Computed values

| compound | system | functional | remark | result |
|---|---|---|---|---|
| the aqueous oxidation of the Si-Si bond of Si(SiH3)3-SiH3 (a cluster model of silicon) by H2O2 with NH3 | 3 further explicit waters, etchant at 1 mol/L, its parts already together, multistep oxidation | LC-ωPBE-D3(BJ)/SMD//B3LYP-D4 | this method missed its lab check; the vibrations don't confirm a saddle | G(TS1) − G(separated reactants) for Si–O formation at 25 °C 64.7 kJ mol⁻¹ |
| acidic Si–O hydrolysis (cluster: Si(CH3)(OH)2-OSiH3, model for: low-k SiCOH, etchant: aq. H3O⁺) | plus 4 explicit H2O, etchant conc. 1 M, proceeding associatively | r2SCAN-D4/SMD//B3LYP-D4 | this method missed its lab check; in ωB97M-V/SMD it lies below a neighboring minimum, so is no barrier from that side; probably too high, as the hydronium must stay beside the bond | ΔG(separated reactants → TS1) for Si-O formation with 2 H transfers at 25 °C 73.6 kJ mol⁻¹ |
| aqueous-phase Si–C scission by NH2O⁻ in the SiF3-CH2SiH3 cluster model of SiC or SiCO | plus 3 explicit H2O, etchant conc. 1 M, proceeding associatively | r2SCAN-D4/SMD//B3LYP-D4 | this method missed its lab check; no saddle was found, so a constrained structure stands in for it | ΔG(separated reactants → TS1) for Si-O formation with 2 H transfers at 25 °C 43.3 kJ mol⁻¹ |
| wet chemical oxidation of the Si-Si bond in silicon (cluster model SiH2(SiH3)-SiH3) by aqueous HO2⁻ | 1 M etchant solution, multistep oxidation mechanism, no additional H₂O modeled explicitly | LC-ωPBE-D3(BJ)/SMD//B3LYP-D4 | this method missed its lab check; no saddle was found, so a constrained structure stands in for it; with so few waters the separated reactants lie too high, so the etchant seems too reactive | G(TS1) − G(separated reactants) for Si–O formation at 25 °C 33.9 kJ mol⁻¹ |
| Ti(OH)3-NHTi(OH)3 + HO2⁻ in water, Ti-N cleavage with the O-O bond of HO2⁻ preserved (cluster model of the oxidized surface of a nitride of Ti) | microsolvated by 3 extra waters, 1 mol/L etchant, metal binds the entering ligand first | PBE0-D3(BJ)/SMD//B3LYP-D4 | this method missed its lab check; includes the metal's uptake of water; the metal may hold too few waters; forms with a further bridge, which can be much lower, were left out | G(TS1) − G(separated reactants) for Ti–O formation at 25 °C -47.7 kJ mol⁻¹; Gibbs free energy of the first intermediate (bond intact, new non-water ligand on the metal) relative to the separated reactants at 25 °C -57.0 kJ mol⁻¹; free energy of intermediate 2, with the bond unbroken and a new non-aqua ligand on the metal centre, relative to the isolated reactants at 25 °C -79.5 kJ mol⁻¹; Gibbs free energy change at 25 °C from the isolated reactants to the third transition state (transfer of hydrogen) -75.0 kJ mol⁻¹; G_rel of intermediate 3 (bond intact, new non-H2O ligand on metal, zero at separated reactants, 25 °C) -100.2 kJ mol⁻¹ |
| the aqueous oxidation of the Si-Ge bond of Si(OH)3-Ge(GeH3)3 (a cluster model of SiGe) by HO2⁻ | 3 further explicit waters, etchant at 1 mol/L, multistep oxidation | r2SCAN-D4/SMD//B3LYP-D4 | this method missed its lab check | G(TS1) − G(separated reactants) for Si–O formation at 25 °C 12.9 kJ mol⁻¹; ΔG of the adduct intermediate with respect to the separate reactants at 25 °C -9.3 kJ mol⁻¹; Gibbs free energy of TS2 (Ge–O bond formation, Si–Ge and O–O bond cleavage, H transfer) relative to the separated reactants at 25 °C -24.9 kJ mol⁻¹; G_rel of the product complex (25 °C, reference: infinitely separated reactants) -452.8 kJ mol⁻¹ |
| aqueous cleavage of the Si-O bond of Si(OH)3-OAl(OH)3⁻ (a cluster model of a silicate of Al) by HF with H3O⁺ | 1 M pre-complexed etchant, +3 explicit H2O, associative route | r2SCAN-D4/SMD//B3LYP-D4 | this method missed its lab check; includes the metal's uptake of water; the metal may hold too few waters; forms with a further bridge, which can be much lower, were left out | G(TS1) − G(separated reactants) for Si–F formation at 25 °C -4.9 kJ mol⁻¹; relative Gibbs energy of intermediate 1 (adduct, 25 °C, separated reactants = 0) -12.2 kJ mol⁻¹; Gibbs energy ΔG at 25 °C of transition state 2 (2 hydrogen transfers) referenced to infinitely separated reactants -15.2 kJ mol⁻¹ |
| hydrolysis of Si(NH2)3–NHSi(CH3)3 (a cluster mimicking SiCN) at the Si–N bond promoted by H3PO4(aq) | plus 3 explicit H2O, etchant conc. 1 M, proceeding associatively | r2SCAN-D4/SMD//B3LYP-D4 | this method missed its lab check | G(TS1) − G(separated reactants) for Si–O formation at 25 °C -3.9 kJ mol⁻¹; Gibbs energy ΔG at 25 °C of transition state 2 (2 hydrogen transfers) referenced to infinitely separated reactants -22.1 kJ mol⁻¹; relative Gibbs energy of the adduct INT2 (25 °C, separated reactants as zero) -64.4 kJ mol⁻¹ |
| aqueous-phase Si–H bond breaking induced by the NH2O⁻ ion in the Si native-oxide model cluster Si(OSiH3)2(SiH3)–H | plus 3 explicit H2O, etchant conc. 1 M, proceeding associatively | ωB97M-V/C-PCM//B3LYP-D4 | this method missed its lab check; no saddle was found, so a constrained structure stands in for it | G(TS1) − G(separated reactants) for Si–O formation at 25 °C 32.5 kJ mol⁻¹ |
| the aqueous cleavage of the Ge-O bond of GeH(GeH3)2-OH (a cluster model of germanium) by water | 3 further explicit waters, in pure water, associative path | LC-ωPBE-D3(BJ)/SMD//B3LYP-D4 | this method missed its lab check; in ωB97M-V/SMD it lies below a neighboring minimum, so is no barrier from that side | ΔG(separated reactants → TS1) for Ge-O formation with 2 H transfers at 25 °C 96.9 kJ mol⁻¹; ΔG(TS2, Ge–O cleavage + 2 H transfers) vs. separated reactants at 25 °C 96.5 kJ mol⁻¹ |
| wet-etch step in which NH2O⁻(aq) cleaves the Si-Si bond of SiH3-SiH3 (cluster model of Si) | plus 3 explicit H2O, etchant conc. 1 M, proceeding associatively | DLPNO-CCSD(T)/CBS//B3LYP-D4 plus ωB97M-V/SMD solvation | this method missed its lab check; no saddle was found, so a constrained structure stands in for it | G(TS1) − G(separated reactants) for Si–O formation at 25 °C 26.6 kJ mol⁻¹ |
| germanium Ge-Ge bond oxidation (aqueous, oxidizer H2SO5, cluster model GeH(GeH3)(OH)-GeH3) | nonconcerted oxidation, 3 additional explicit H₂O, 1 M preformed etchant complex | ωB97M-V/SMD//B3LYP-D4 | this method missed its lab check; no saddle was found, so a constrained structure stands in for it | G(TS1) − G(separated reactants) for Ge–O formation at 25 °C 20.8 kJ mol⁻¹ |
| wet-etch step in which OH⁻(aq) cleaves the Si-Si bond of SiH3-SiH3 (cluster model of Si) | no further explicit solvent waters, etchant at 1 M, associative pathway | ωB97M-V/SMD//B3LYP-D4 | this method missed its lab check; the vibrations don't confirm a saddle; with so few waters the separated reactants lie too high, so the etchant seems too reactive | G(TS1) − G(separated reactants) for Si–O formation at 25 °C 27.8 kJ mol⁻¹ |
| aqueous cleavage of the Si-Si bond of Si(OH)3-SiH2PH2 (a cluster model of phosphorus-doped silicon) by water | associative route in pure H₂O, 3 explicit waters in addition to the reactants | PBE0-D3(BJ)/SMD//B3LYP-D4 | this method missed its lab check; in ωB97M-V/SMD it lies below a neighboring minimum, so is no barrier from that side | G(TS1) − G(separated reactants) for Si–O formation at 25 °C 57.0 kJ mol⁻¹; ΔG(TS3, 2 H transfers) vs. separated reactants at 25 °C 56.8 kJ mol⁻¹ |
| Sn-O bond breaking in Sn(OH)3-OZn(OH)(H2O)2 by aqueous HF, as a cluster model of an oxide of In, Ga, Zn or Sn (IGZO, ITO and the like) | microsolvated by 3 extra waters, 1 mol/L etchant, metal binds the entering ligand first | ωB97M-V/SMD//B3LYP-D4 | this method missed its lab check; includes the metal's uptake of water; the metal may hold too few waters; forms with a further bridge, which can be much lower, were left out | G(TS1) − G(separated reactants) for Sn–F formation at 25 °C -84.1 kJ mol⁻¹; free energy at 25 °C of the intermediate with the bond unbroken and a new non-aqua ligand on the metal centre, relative to the isolated reactants -136.7 kJ mol⁻¹; free energy of the second transition state (Sn–O bond breaking) relative to the isolated reactants at 25 °C -74.8 kJ mol⁻¹; G_rel of the product complex (25 °C, reference: infinitely separated reactants) -114.3 kJ mol⁻¹ |
| Si–Cl bond-breaking reaction in water between HF and the Si(SiH3)3–Cl cluster model of halogen-etched Si | etchant 1 mol dm⁻³, 1 additional explicit solvent water, associative mechanism | PBE0-D3(BJ)/SMD//B3LYP-D4 | this method missed its lab check; in ωB97M-V/SMD it lies below a neighboring minimum, so is no barrier from that side | Gibbs energy of activation for TS1 measured from the separated reactants (Si-F formation and H transfer, 25 °C) 48.6 kJ mol⁻¹ |
| the aqueous cleavage of the P-O bond of PH(O)(OCH2CH3)-OCH2CH3 by acid hydrolysis with H3O⁺ | 3 further explicit waters, etchant at 1 mol/L, associative path | LC-ωPBE-D3(BJ)/SMD//B3LYP-D4 | this method missed its lab check; probably too high, as the hydronium must stay beside the bond | ΔG(separated reactants → TS1) for P-O formation with 2 H transfers at 25 °C 121.1 kJ mol⁻¹; G_rel of the product complex (25 °C, reference: infinitely separated reactants) 23.1 kJ mol⁻¹ |
| the aqueous cleavage of the Si-O bond of SiH2(SiH3)-OH (a cluster model of silicon) by acid hydrolysis with H3O⁺ | 3 further explicit waters, etchant at 1 mol/L, associative path | PBE0-D3(BJ)/SMD//B3LYP-D4 | this method missed its lab check; in ωB97M-V/SMD it lies below a neighboring minimum, so is no barrier from that side; probably too high, as the hydronium must stay beside the bond | Gibbs energy of activation for TS1 measured from the separated reactants (Si-O formation and H transfer, 25 °C) 37.9 kJ mol⁻¹; Gibbs free energy ΔG at 25 °C of the second transition state, in which the Si–O bond breaks and H is transferred, referenced to infinitely separated reactants 45.2 kJ mol⁻¹ |
| silicon-germanium bond oxidation by an aqueous etchant of H2O2 plus HCl in the Si(GeH3)2(OH)-GeH3 cluster used to model SiGe | nonconcerted oxidation, 3 additional explicit H₂O, 1 M preformed etchant complex | ωB97M-V/C-PCM//B3LYP-D4 | this method missed its lab check; in ωB97M-V/SMD it lies below a neighboring minimum, so is no barrier from that side | Gibbs energy of activation for TS1 measured from the separated reactants (Si-O formation and H transfer, 25 °C) 50.9 kJ mol⁻¹ |
| In–As bond oxidation in In(OH)2(H2O)-AsH2 (InAs cluster model) by aqueous Br2 | stepwise oxidation mechanism, 3 additional explicit waters, etchant concentration 1 mol/L | r2SCAN-D4/SMD//B3LYP-D4 | this method missed its lab check; no saddle was found, so a constrained structure stands in for it; includes the metal's uptake of water; the metal may hold too few waters | Gibbs energy of the first transition state relative to the separated reactants, As-Br forms and Br-Br breaks, 25 °C 1.9 kJ mol⁻¹ |
| aqueous cleavage of the Ge-Si bond of Ge(OH)2-Si on an edge of a ten-atom cage cut from silicon and capped with H, as on a (100) face, with Si elsewhere (a cluster model of SiGe) by water | microsolvated by 3 additional waters, in pure water, direct adduct-free channel | PBE0-D3(BJ)/SMD//B3LYP-D4 | this method missed its lab check; no saddle was found, so a constrained structure stands in for it | ΔG‡(TS1) from separated reactants for Ge–O formation, Ge–Si cleavage and H transfer at 25 °C 127.8 kJ mol⁻¹ |
| oxidation of the Si-Si linkage in Si(SiH3)(OH)2-SiH3 (a molecular model of silicon) in aqueous media with H2O2 as the oxidant | stepwise oxidation mechanism, 2 additional explicit waters, etchant concentration 1 mol/L | PBE0-D3(BJ)/SMD//B3LYP-D4 | this method missed its lab check; in ωB97M-V/SMD it lies below a neighboring minimum, so is no barrier from that side | ΔG(separated reactants → TS1) for Si-O formation with 2 H transfers at 25 °C 73.1 kJ mol⁻¹; ΔG(separated reactants → TS2) at 25 °C (H transfer) 71.4 kJ mol⁻¹ |
| oxidative attack of aqueous H2O2, accompanied by the H3O⁺ ion, on the In–As bond of the In(OH)2(H2O)-AsH2 cluster representing InAs | nonconcerted oxidation, 3 additional explicit H₂O, 1 M preformed etchant complex | LC-ωPBE-D3(BJ)/SMD//B3LYP-D4 | this method missed its lab check; includes the metal's uptake of water; the metal may hold too few waters | Gibbs energy of the first transition state relative to the separated reactants, As-O forms and O-O breaks, 25 °C 67.3 kJ mol⁻¹; Gibbs energy at 25 °C of the second transition state, where the indium–oxygen bond forms, referenced to infinitely separated reactants -330.1 kJ mol⁻¹; Gibbs energy of the second intermediate relative to the separated reactants (with the bond whole and a new group other than water on the metal after the oxidant has split, 25 °C) -342.8 kJ/mol |
| aqueous-phase In–O bond scission by HF + H3O⁺ in the In2O3 model cluster InCl2(H2O)-OIn(OH)2(H2O) | extra explicit H2O: 3, etchant: 1 mol/L, preassociated, pathway: metal binds incoming ligand first | LC-ωPBE-D3(BJ)/SMD//B3LYP-D4 | this method missed its lab check; includes the metal's uptake of water; the metal may hold too few waters; forms with a further bridge, which can be much lower, were left out | G(TS1) − G(separated reactants) for In–F formation at 25 °C -88.2 kJ mol⁻¹; free energy at 25 °C of the intermediate with the bond unbroken and a new non-aqua ligand on the metal centre, relative to the isolated reactants -116.3 kJ mol⁻¹; free energy of the second transition state (In–O bond breaking) relative to the isolated reactants at 25 °C -74.1 kJ mol⁻¹; G_rel of the product complex (25 °C, reference: infinitely separated reactants) -91.7 kJ mol⁻¹ |